First-principles data

Formula, Space group, Case, Theory, Remark, Result
magnesia, -, "O-site P (P_{O}), RTA solution at 300 K, charge-neutral centers with 1 unpaired electron, N_def = 1×10^20 cm^-3", PBEsol (partly with r2SCAN force constants) + T-matrix and Boltzmann transport, the same calculation in r2SCAN missed its lab check; leaves out scattering by the defect's spin or reorientation; the change in the bonds probably reaches beyond the atoms calculated; sensitive to a small gap between the defect's levels, ν at 50% cumulative κL 6.2 THz; phonon mean-free-path threshold below which 50% of heat conduction occurs 21 nm
elemental silicon, -, "Cr substitutional (Cr_{Si}), defect conc. 1E20/cm³, zero charge, 2 unpaired e⁻, temp. 300 K, relaxation-time approx.", r2SCAN + T-matrix and Boltzmann transport, this method missed its lab check; leaves out scattering by the defect's spin or reorientation, ν at 50% cumulative κL 1.6 THz; phonon mean-free-path threshold below which 50% of heat conduction occurs 1500 nm
germanium, -, "Au substitutional (Au_{Ge}), q = -1, defect density 1×10²⁰ cm⁻³, RTA at 300 K, without phonon-carrier scattering", r2SCAN + T-matrix and Boltzmann transport, "this method missed its lab check on dopants that give free carriers; rough, as its electronic state depends on the k-points; sensitive to a small gap between the defect's levels", ν at 50% cumulative κL 1.7 THz; phonon mean-free-path threshold below which 50% of heat conduction occurs 82 nm
zinc(II) oxide, -, "O-site F (F_{O}), q = +1, defect density 1×10²⁰ cm⁻³, RTA at 300 K, without phonon-carrier scattering", HSE06 (partly with r2SCAN force constants) + T-matrix and Boltzmann transport, the same calculation in r2SCAN missed its lab check on dopants that give free carriers; the defect's scattering is probably a little low, ν at 50% cumulative κL 1.9 THz; phonon mean-free-path threshold below which 50% of heat conduction occurs 210 nm
cubic diamond (carbon), -, "B substitutional (B_{C}), RTA solution at 300 K, charge-neutral centers with 1 unpaired electron, N_def = 1×10^20 cm^-3", r2SCAN + T-matrix and Boltzmann transport, "this method missed its lab check; leaves out scattering by the defect's spin or reorientation; the change in the bonds probably reaches beyond the atoms calculated; rough, as its electronic state depends on the k-points; the force constants are rough; sensitive to a small gap between the defect's levels", ν at 50% cumulative κL 9.9 THz; phonon mean-free-path threshold below which 50% of heat conduction occurs 560 nm
indium(III) phosphide, -, "vacancy on the P sublattice, q = +1, defect density 1×10²⁰ cm⁻³, RTA at 300 K, without phonon-carrier scattering", HSE06 (partly with r2SCAN force constants) + T-matrix and Boltzmann transport, the same calculation in r2SCAN missed its lab check on dopants that give free carriers; the defect's scattering is probably a little low; a lower structure may have been missed; this charge state may not be the stable one, ν at 50% cumulative κL 0.71 THz; phonon mean-free-path threshold below which 50% of heat conduction occurs 660 nm
gallium(III) nitride, -, at 300 K within the relaxation time approximation, HSE06 (partly with r2SCAN force constants) + Boltzmann transport (3- and 4-phonon and isotope scattering), -, ν at 10% cumulative κL 1.0 THz; ν at 50% cumulative κL 3.3 THz; ν at 90% cumulative κL 6.6 THz
4H-carborundum, -, "Si-site Li (Li_{Si}), 4H, Si(k) site, q = -3, defect concentration 1×10²⁰ cm⁻³, T = 300 K, RTA, free-carrier scattering neglected", r2SCAN + T-matrix and Boltzmann transport, this method missed its lab check on dopants that give free carriers; the defect's scattering is probably a little low, ν at 50% cumulative κL 3.9 THz; phonon mean-free-path threshold below which 50% of heat conduction occurs 900 nm
aluminium antimonide, -, "Sb-site Ge (Ge_{Sb}), q = -1, defect density 1×10²⁰ cm⁻³, RTA at 300 K, without phonon-carrier scattering", HSE06 (partly with r2SCAN force constants) + T-matrix and Boltzmann transport, the same calculation in r2SCAN missed its lab check on dopants that give free carriers; the defect's scattering is probably a little low, ν at 50% cumulative κL 1.5 THz; phonon mean-free-path threshold below which 50% of heat conduction occurs 300 nm
beta-trisilicon tetranitride, -, "Si-site In (In_{Si}), q = -3, In relaxed off-site to a vacancy–interstitial-like geometry, no electron–phonon scattering, defect density 1e20 cm⁻³, T = 300 K, relaxation time approximation", r2SCAN + T-matrix and Boltzmann transport, this method missed its lab check on dopants that give free carriers; the defect's scattering is probably a little low; this method makes the pure crystal's conductivity far too high, ν at 50% cumulative κL 3.6 THz; phonon mean-free-path threshold below which 50% of heat conduction occurs 110 nm
alpha-aluminium oxide, R-3c, "Al-site Mg (Mg_{Al}), q = -1, defect density 1×10²⁰ cm⁻³, RTA at 300 K, without phonon-carrier scattering", PBEsol (partly with r2SCAN force constants) + T-matrix and Boltzmann transport, the same calculation in r2SCAN missed its lab check on dopants that give free carriers; the defect's scattering is probably a little low, ν at 50% cumulative κL 4.8 THz; phonon mean-free-path threshold below which 50% of heat conduction occurs 51 nm
indium(III) nitride, -, "N-site F (F_{N}), q = +2, defect density 1×10²⁰ cm⁻³, RTA at 300 K, without phonon-carrier scattering", HSE06 (partly with r2SCAN force constants) + T-matrix and Boltzmann transport, the same calculation in r2SCAN missed its lab check on dopants that give free carriers; the defect's scattering is probably a little low, ν at 50% cumulative κL 1.4 THz; phonon mean-free-path threshold below which 50% of heat conduction occurs 610 nm
c-boron nitride, -, "N-site S (S_{N}), q = +1, defect density 1×10²⁰ cm⁻³, RTA at 300 K, without phonon-carrier scattering", r2SCAN + T-matrix and Boltzmann transport, this method missed its lab check on dopants that give free carriers; the defect's scattering is probably a little low, ν at 50% cumulative κL 7.8 THz; phonon mean-free-path threshold below which 50% of heat conduction occurs 380 nm
IGZO, R3m, "Ga-site Au (Au_{Ga}), ordered crystal model, 1E20/cm3 uncharged defects, 300 K, relaxation-time approx.", PBEsol (partly with r2SCAN force constants) + T-matrix and Boltzmann transport, "the same calculation in r2SCAN missed its lab check; the real, disordered material conducts heat much less well", ν at 50% cumulative κL 1.3 THz; phonon mean-free-path threshold below which 50% of heat conduction occurs 210 nm
zinc-blende InAs, F-43m, "Be on In's site, charge -1, no free-carrier scattering, 1e20 defects/cm³, 300 K, relaxation-time approximation", r2SCAN + T-matrix and Boltzmann transport, this method missed its lab check on dopants that give free carriers; the defect's scattering is probably a little low; the host's gap nearly or wholly closes in this functional, ν at 50% cumulative κL 0.97 THz; phonon mean-free-path threshold below which 50% of heat conduction occurs 400 nm
wurtzite BeO, P63mc, "In on Be's site, charge +1, no free-carrier scattering, 1e20 defects/cm³, 300 K, relaxation-time approximation", HSE06 (partly with r2SCAN force constants) + T-matrix and Boltzmann transport, "the same calculation in r2SCAN missed its lab check on dopants that give free carriers; the defect's scattering is probably a little low; from a small supercell, whose images affect the defect strongly", ν at 50% cumulative κL 11 THz; phonon mean-free-path threshold below which 50% of heat conduction occurs 40 nm